DFT results

compound, method, remark, result
body-centered tetragonal In(110)/tetragonal CuMnAs(001) junction, r2SCAN+rVV10, -, work of separation (WoS) 2.33 J m⁻²; minimum interfacial distance 2.61 Å; work function difference (In minus CuMnAs) -0.597 eV
trigonal Sb₂Te(0001)/rhombohedral KLaO₂(0001) junction, r2SCAN+rVV10, this method failed a lab check: work of separation, work of separation (WoS) 0.279 J m⁻²
film of NiAl(110) on ZrO₂(101) (tetragonal zirconia type), r2SCAN+rVV10 with HSE06 band edges, -, electron Schottky barrier 1.55 eV
fcc Pt(111)/monazite-type LaVO₄(001) junction, r2SCAN+rVV10, -, minimum interfacial distance 2.05 Å; interfacial dipole energy 0.719 eV
cubic PbS(100)/proustite Ag₃AsS₃(112̄0) interface, r2SCAN+rVV10 with HSE06 band edges, -, valence band step from Ag₃AsS₃ to PbS 0.0619 eV; conduction band step from Ag₃AsS₃ to PbS -1.27 eV
vertical HfS₂/TeO₂ heterostructure of monolayers, r2SCAN+rVV10 with HSE06 band edges, this method failed a lab check: barrier for holes, valence band step from HfS₂ to TeO₂ 0.277 eV
cubic Ir(110)/perovskite YScO₃(100) junction, r2SCAN+rVV10, -, minimum interfacial distance 2.01 Å; interfacial dipole energy 1.11 eV
Im-3m Li(100) on Fm-3m Ir(100), r2SCAN+rVV10, -, work of separation (WoS) 3.96 J m⁻²; minimum interfacial distance 2.64 Å; work function difference (Li minus Ir) -2.62 eV